Simulation summary

* Pd3Te2 (No. 63): r2SCAN+rVV10 ΔHf -0.3 eV per atom